Computed values

A gallium atom occupying a platinum lattice site (next to 6 Se) in trigonal ordered PtSSe$_{0.75}$Te$_{0.25}$ in P3m1, trigonal (1 of 12 replaced) was studied in SevenNet-0 (machine-learned potential) (remark: doubtful: it includes the strain energy of another functional's geometry), where its substitutional energy equals 0.19 eV. Within optB88-vdW, a zinc atom occupying an indium lattice site in monoclinic Au$_{3}$InBi$_{2}$ intermetallic in C2/m, monoclinic (1 of 6 replaced) (remark: doubtful: it includes the strain energy of another functional's geometry) is found to have a substitutional energy of 0.35 eV.